Within r²SCAN+rVV10, the reaction Ru(tmm)(CO)3 → Ru(tmm)(CO)2* + CO* (Ru(tmm)(CO)3 = tricarbonyl(trimethylenemethane)ruthenium) at a full inhibitor layer of imidazole (bound by imidazole → C3H3N2* + ½ H2; 6.1 per nm²), less one molecule per cell, on clean (111) surface of copper (1.48 nm² cell) (remark: an unconfirmed saddle) is found to have a Bader charge of the reacting Cu atom at the transition state of 0.45 e, a Bader charge of the reacting Ru atom at the transition state of 0.77 e and a Bader charge of the reacting C atom at the transition state of 0.84 e.